{"compound": "CaCu₄Sb₂", "space_group": "P4₂/mnm", "method": "PET-OMat-S (machine-learned potential)", "formation energy from the elements [eV/atom]": -0.22}
{"compound": "BeZn₈Te₉", "space_group": "R3m", "system": "distant pair", "method": "HSE06 hybrid DFT", "lattice parameter a [Å]": 12.89, "lattice parameter c [Å]": 21.19, "minimum Be–Be separation [Å]": 7.064}
{"compound": "Ag₅Al₇", "space_group": "P2/m", "system": "substitutional tin impurity at the aluminum site (Sn_Al) (next to 7 Ag and 5 Al), 1 of 14 replaced", "method": "r²SCAN+rVV10", "average DOS within approximately ±0.4 eV of the Fermi level [states/eV per atom]": 0.305}
{"compound": "Mo₂CoB₂(100) surface", "space_group": "Immm", "system": "11.0 Å thick film", "method": "HSE06 hybrid DFT", "vacuum work function [eV]": 4.33}